PBEsol gives Fe4Pt5 in I4/mmm (remark: doubtful: the cell is unstable against strain in DFT) an elastic constant C11 of 223.7 GPa, an elastic constant C12 of 270.1 GPa, an elastic constant C13 of 198.9 GPa, an elastic constant C33 of 305.4 GPa and an elastic constant C44 of 99.89 GPa.